DFT results

Al8C2S7O (Cm), biaxial ε∥ = -1.5%, (010) plane by MS-PBEl → volume per atom 19 Å³ per atom
Al2STe2 (Imm2) by SCAN → calculated Eg^dir 2.842 eV
Pb6S2SeTe3 (C2/m) by rMGGAC (remark: doubtful) → electron band mass 0.18 m_e
PbH4 (C2/c) by evGW@r²SCAN → calculated Eg^dir 7.704 eV
Ti12AlSi5C6 (P-62m) by r2SCAN → electronic density of states near the Fermi level (within about 0.4 eV) 0.365 states/eV per atom
In3Ga2P2As3 (Imm2), -3.6% equibiaxial strain in (010), other strain components zero by PBEsol → electron band mass 0.05 m_e
Ga3AlTeSe3 (P3m1), biaxial ε∥ = +1%, (0001) plane by r²SCANh → calculated energy gap 1.3 eV
PbMgYTaO6 (F-43m) by HSE06 → volume per atom 12 Å³ per atom
Co3Fe3Cu2 (Cmmm) by PBEsol → lowest optical phonon frequency at Γ (imaginary shown as negative) 125.8 cm^-1
L21 MnCo2Al, +1.5% equibiaxial strain in (001), other strain components zero by LDA → electronic density of states near the Fermi level (within about 0.2 eV) 0.576 states/eV per atom, average vF 1.467 10⁵ m/s, spin polarisation of the electronic states near the Fermi level 82.49 %, largest local magnetic moment (spin contribution) 2.508 Bohr magnetons, magneto-crystalline anisotropy energy per atom (positive values indicate an easy axis) -0.016 meV atom⁻¹, magnetocrystalline anisotropy energy density (positive for an easy axis) -0.228 MJ/m³
ScNi3Ga2 (P63/mmc), -1% uniaxial deformation along [0001] by PET-OMat-S (machine-learned potential) → volume per atom 14 Å³ per atom
La2Cu3AlSn4 (P-4m2) by PET-OMAD-S (machine-learned potential) → lowest optical phonon frequency at Γ (imaginary shown as negative) -51.02 cm^-1